Simulation summary

crystal  case  method  remark  result
Σ9 (221)[1-10] symmetric tilt grain boundary in face-centred cubic Cu with S replacing Cu at the boundary  GB coverage of one S atom per 0.39 nm², uniaxial strain along the GB normal at 0 K with no lateral strain, 80-site bicrystal supercell, shortest dimension 5.1 Å, 12 Å between GBs, zero strain at the solute-free bicrystal length, positive in tension  r²SCAN  -  normal stress at 18% strain 10.8 GPa
amorphous In-Zn oxide (In:Zn = 1:5)  Zn atom (bonded to 4 O; 2.58 Å from the defect) at interstitial H (charge +1; as a hydroxyl; nearest metals Zn at 2.2 Å, Zn at 2.3 Å, Zn at 2.4 Å, Zn at 2.5 Å and Zn at 2.6 Å)  HSE06 on r2SCAN geometries  such values missed their lab check; a learned potential made the glass  ⁶⁷Zn NMR quadrupolar coupling parameter C_Q 13.0 MHz